Computed values

vdW-DF-cx run on Sn3Pb3STe5 [Pmmm] finished: computed band gap = 0.00 eV
HSE06 run on AlBNP [P3m1], constrained to the AlBNAs lattice finished: computed band gap = 1.92 eV
PBEsol run on wurtzite cadmium(II) sulfide finished: shear modulus (Hill average) = 17.54 GPa, Young's modulus (Hill average) = 48.08 GPa, elastic constant C11 = 86.71 GPa, elastic constant C12 = 52.93 GPa, elastic constant C13 = 45.51 GPa; vs experiment: shear modulus 15 GPa (hexagonal, polycrystal, 293 K), Young's modulus 45 GPa, C11 84.31 GPa (wurtzite, single crystal, 300 K, adiabatic), C12 53.2 GPa (hexagonal, single crystal, constant electric field), C13 47.5 GPa (hexagonal, single crystal, 298 K)
PBEsol run on NbTaO5 [Pm], +1% isotropic strain within the (001) plane (remark: doubtful) finished: hole mass (harmonic mean over directions) = 2.161 m_e
PBEsol run on InCuAgNi3 [P-6m2] finished: volume = 13.3 Å³/atom
PET-OMat-S (machine-learned potential) run on α-quartz SiO2 [P3221], +2.4% biaxial strain in the (0001) plane finished: energy relative to the unstrained cell = 4.158 meV/atom, mean in-plane stress, positive in tension = 2.005 GPa
PBEsol run on Fe3Co2Mn [P4/mmm] finished: density = 8.649 g/cm³, mean distance to the nearest neighbour = 2.414 Å, lattice constant a = 2.782 Å, lattice constant c = 8.442 Å, mean distance from the Mn site to its 14 nearest neighbours = 2.575 Å
MACE-MPA-0 (machine-learned potential) run on NaLuBiI [P4/mmm] finished: bulk modulus = 35 GPa
PBEsol run on LiSbS2 [R-3m] finished: energy of formation = -0.70 eV/atom
PBEsol run on Ge3Sb2Se3Te3 [C2/m] finished: volume = 26.3 Å³/atom
HSE06@PBE run on Zn2SeTe [P3m1] finished: computed smallest direct gap = 1.461 eV; vs experiment: ZnSe0.5Te0.5 (alloy, F-43m): band gap 2.12 eV
HSE06 run on KBiCrO3 [Imm2] finished: net moment = 0.58 μB/atom
PBEsol run on ordered Mg0.5Cd0.25Zn0.25O [Pm], +1.6% isotropic strain within the (001) plane (remark: without LO-TO splitting) finished: top optical phonon = 565 cm-1
optB86b-vdW run on rubidium hydroxide [Cmcm] finished: hole mass (harmonic mean over directions) = 1.926 m_e
PBEsol run on GaSrLiP2 [I-4m2] finished: elastic constant C33 = 106.3 GPa, elastic constant C44 = 15.20 GPa, Poisson's ratio (Hill average) = 0.291, longitudinal speed of sound in a polycrystal = 4.972 km/s, transverse speed of sound in a polycrystal = 2.701 km/s, elastic Debye temperature = 334.9 K
PBE run on ordered CdSe0.5S0.5 [P-4m2], +1.5% isotropic strain within the (001) plane finished: computed smallest direct gap = 0.671 eV
r2SCAN run on Ti2PbCaO6 [P4/mmm], constrained to the SrPbTi2O6 lattice finished: mean distance to the nearest neighbour = 2.112 Å, mean distance from the Ca site to its 12 nearest neighbours = 2.737 Å
RPBE run on InPdLi2 [F-43m], -2% [111] uniaxial strain finished: volume = 17.1 Å³/atom
rSCAN run on PbLi2NAs [P4/mmm] finished: computed band gap = 0.00 eV
PBE run on ordered NiSi0.25Ge0.75 [Pm], +2% [010] uniaxial strain (remark: doubtful) finished: energy relative to the unstrained cell = 0.953 meV/atom
PBE+D3(BJ) run on SnMoS4 [P-6m2], +1% biaxial strain in the (0001) plane finished: volume = 19.8 Å³/atom
PBE run on rock salt lithium bromide [Fm-3m] finished: computed smallest direct gap = 4.916 eV; vs experiment: band gap 7.6 eV (NaCl structure)
PBEsol run on MgLi4 [C2/m], -3% isotropic strain within the (001) plane finished: volume = 19.4 Å³/atom
PBEsol run on trigermanium tetranitride [P31c], -1.6% isotropic strain within the (0001) plane finished: hole mass (harmonic mean over directions) = 1.446 m_e